Calculated properties

tetragonal AgBi$_{2}$Pd$_{4}$Y (P4/mmm, tetragonal) by DFT-LDA (remark: doubtful: it includes the strain energy of another functional's geometry) -> energy of mixing from YPd2Bi and AgPd2Bi in the P4/mmm structure -17.52 meV/atom